Computed values

PET-OMat-S (machine-learned potential) predicts that KRbReBr6 [F-43m] (remark: not the ground state; doubtful: the cell and its end members may not have kept one structure) has an excess enthalpy over a mechanical mixture of Fm-3m Rb2ReBr6 and Fm-3m K2ReBr6 of 0.510 meV atom⁻¹.